DFT results

At the PBEsol on r²SCAN geometries level, a lattice Al atom given an initial recoil energy in aluminium nitride in P6<sub>3</sub>mc (wurtzite structure, bonded to 4 N, 192-atom cell at 0 K, kicked about 3° off [11-20], 33° from pointing at a bonded neighbour, on a line that passes 0.2 Å from the Al atom 3.1 Å ahead, one trajectory after a recoil of 61.6 eV) (remark: not checked against measurements) shows a potential energy over the perfect crystal's (at the trajectory's highest frame) of 41.56 eV.
At the PBEsol on r²SCAN geometries level, a lattice N atom given an initial recoil energy in trisilicon tetranitride (β-Si3N4 structure, on a threefold axis, bonded to 3 Si, 182-atom cell at 0 K, kicked about 3° off the line of one of its bonds, away from that neighbour, 58° from pointing at a bonded neighbour, 92° from the c axis, on a line that passes 1.2 Å from the N atom 2.5 Å ahead, one trajectory after a recoil of 17.2 eV) (remark: not checked against measurements) shows a potential energy over the perfect crystal's (at the trajectory's highest frame) of 13.53 eV.
According to r²SCAN molecular dynamics, a lattice C atom given an initial recoil energy in carborundum in F-43m (bonded to 4 Si, 184-atom cell at 0 K, kicked about 3° off [-1-1-1], 3° from pointing at a bonded neighbour, on a line that passes 0.1 Å from the Si atom 1.9 Å ahead, one trajectory after a recoil of 46.9 eV) has a potential energy over the perfect crystal's (at 24.18 fs) of 23.95 eV, a potential energy over the perfect crystal's (at 36.8 fs) of 32.56 eV, a potential energy over the perfect crystal's (at 54.84 fs) of 37.23 eV, a potential energy over the perfect crystal's (at 81.18 fs) of 32.79 eV, a potential energy over the perfect crystal's (at 120.77 fs) of 29.86 eV and a potential energy over the perfect crystal's (at 182.19 fs) of 26.38 eV.
At the r2SCAN level, a recoiling Si atom in Si in Fd-3m (bonded to 4 Si, 144-atom cell at 0 K, kicked along [0.33 0.32 1], 30° from pointing at a bonded neighbour, on a line that passes 1.2 Å from the Si atom 2.0 Å ahead, one trajectory after a recoil of 24.8 eV) (remark: not checked against measurements) shows a potential energy over the perfect crystal's (at the trajectory's highest frame) of 21.75 eV.
According to r²SCAN molecular dynamics, a lattice S atom given an initial recoil energy in tungsten(IV) sulfide (2H polytype, bonded to 3 W, 150-atom cell at 0 K, at r2SCAN+rVV10's lattice, kicked about 3° off the line of one of its bonds, away from that neighbour, 98° from pointing at a bonded neighbour, 133° from the c axis, on a line that passes 0.3 Å from the S atom 4.8 Å ahead, one trajectory after a recoil of 9.95 eV) has a potential energy over the perfect crystal's (at 442.77 fs) of 7.76 eV and a potential energy over the perfect crystal's (at 665.71 fs) of 7.57 eV.
According to HSE06 on r²SCAN geometries, a lattice O atom given an initial recoil energy in hafnium dioxide (monoclinic baddeleyite structure, axes a < b < c, β = 99°, bonded to 4 Hf, 192-atom cell at 0 K, kicked along [1 0.07 0.37], 61° from pointing at a bonded neighbour, on a line that passes 0.9 Å from the O atom 2.8 Å ahead, one trajectory after a recoil of 27.1 eV) (remark: not checked against measurements) has a potential energy over the perfect crystal's (at the trajectory's highest frame) of 20.20 eV.
According to PBEsol on r²SCAN geometries, a lattice Al atom given an initial recoil energy in aluminium oxide (corundum structure, bonded to 6 O, 190-atom cell at 0 K, kicked about 3° off [11-20], 29° from pointing at a bonded neighbour, on a line that passes 0.2 Å from the Al atom 4.8 Å ahead, one trajectory after a recoil of 42.8 eV) (remark: not checked against measurements) has a potential energy over the perfect crystal's (at the trajectory's highest frame) of 26.70 eV.
At the RPBE on r²SCAN geometries level, a lattice O atom given an initial recoil energy in silicon(IV) oxide (α-quartz structure, bonded to 2 Si, 180-atom cell at 0 K, kicked along [0.45 0.55 -1 -0.62], 48° from pointing at a bonded neighbour, on a line that passes 0.6 Å from the O atom 4.5 Å ahead, one trajectory after a recoil of 22.6 eV) (remark: not checked against measurements) shows a potential energy over the perfect crystal's (at the trajectory's highest frame) of 15.62 eV.
According to RPBE on r²SCAN geometries, a lattice C atom given an initial recoil energy in carbon in Fd-3m (bonded to 4 C, 184-atom cell at 0 K, kicked about 3° off [111], 3° from pointing at a bonded neighbour, on a line that passes 0.1 Å from the C atom 1.5 Å ahead, one trajectory after a recoil of 35.7 eV) (remark: not checked against measurements) has a potential energy over the perfect crystal's (at the trajectory's highest frame) of 27.54 eV.
According to r²SCAN molecular dynamics, a recoiling Ge atom in Ge in Fd-3m (bonded to 4 Ge, 144-atom cell at 0 K, kicked about 3° off [110], 37° from pointing at a bonded neighbour, on a line that passes 0.2 Å from the Ge atom 4.0 Å ahead, one trajectory after a recoil of 32.6 eV) has a potential energy over the perfect crystal's (at 666.6 fs) of 14.86 eV, a potential energy over the perfect crystal's (at 1000.85 fs) of 11.76 eV and a potential energy over the perfect crystal's (at 1495.85 fs) of 8.96 eV.
At the RPBE on r²SCAN geometries level, a lattice O atom given an initial recoil energy in magnesium monoxide in Fm-3m (bonded to 6 Mg, 184-atom cell at 0 K, kicked along [-0.73 -0.14 -1], 37° from pointing at a bonded neighbour, on a line that passes 0.6 Å from the O atom 2.9 Å ahead, one trajectory after a recoil of 27.1 eV) (remark: not checked against measurements) shows a potential energy over the perfect crystal's (at the trajectory's highest frame) of 20.93 eV.
According to r²SCAN molecular dynamics, a lattice As atom given an initial recoil energy in gallium monoarsenide in F-43m (bonded to 4 Ga, 144-atom cell at 0 K, kicked along [0.32 -0.48 1], 26° from pointing at a bonded neighbour, on a line that passes 1.1 Å from the Ga atom 2.2 Å ahead, one trajectory after a recoil of 17.2 eV) has a potential energy over the perfect crystal's (at 677.38 fs) of 10.55 eV and a potential energy over the perfect crystal's (at 1012.48 fs) of 8.54 eV.
At the HSE06 on r²SCAN geometries level, a lattice Ge atom given an initial recoil energy in ordered Si<sub>0.5</sub>Ge<sub>0.5</sub> in F-43m (bonded to 4 Si, 144-atom cell at 0 K, kicked along [1 0.08 0.09], 55° from pointing at a bonded neighbour, on a line that passes 1.4 Å from the Si atom 4.4 Å ahead, one trajectory after a recoil of 20.6 eV) (remark: not checked against measurements) shows a potential energy over the perfect crystal's (at the trajectory's highest frame) of 17.43 eV.